First-principles data

Task: estimate the DD-PBE0 on HSE06 geometries result for the point defect N$_{\mathrm{O}}$ in O1 Zn1 (charge 0, spin 1/2, about Cs symmetry, nucleus: Zn with 3 O at 1.96 to 1.98 Å and 1 N at 2.01 Å, 2.01 Å from the atom with the most spin) (remark: its structure isn't quite that of the measured centre; the isotropic part lacks core polarization).
Answer: a$_{iso}$(⁶⁷Zn) -0.77 MHz and Zn-67 anisotropic HFCC A$_{dip}$ (A∥ = A$_{iso}$ + 2A_dip) 7.04 MHz